Computed values

| formula | space group | method | phonon-limited resistivity at 77 K by Ziman's formula [μΩ cm] |
|---|---|---|---|
| Hg1 La3 O2 | Immm | the Boltzmann equation for a metal (r2SCAN, scaled by Ziman's formula, with PBEsol's spin-orbit correction) | 12.08 |
| KNa8Tl4 | I4/mmm | the Boltzmann equation for a metal (r2SCAN, scaled by Ziman's formula, with PBEsol's spin-orbit correction) | 10.46 |
| CaGaSn | P63/mmc | the Boltzmann equation for a metal (r2SCAN, scaled by Ziman's formula, with PBEsol's spin-orbit correction) | 8.48 |
| Bi1 Te2 Th3 | P4/mmm | the Boltzmann equation for a metal (r2SCAN, scaled by Ziman's formula, with PBEsol's spin-orbit correction) | 5.74 |
| Hf1 N3 Zr2 | P-3m1 | the Boltzmann equation for a metal (r2SCAN, scaled by Ziman's formula, with PBEsol's spin-orbit correction) | 1.88 |
| ScHf | P-6m2 | the Boltzmann equation for a metal (r2SCAN, scaled by Ziman's formula, with PBEsol's spin-orbit correction) | 10.23 |
| AuCu3-type YSn3 | Pm-3m | the Boltzmann equation for a metal (r2SCAN, scaled by Ziman's formula, with PBEsol's spin-orbit correction) | 7.59 |
| C2 Lu1 Nb1 | R-3m | the Boltzmann equation for a metal (r2SCAN, scaled by Ziman's formula, with PBEsol's spin-orbit correction) | 4.13 |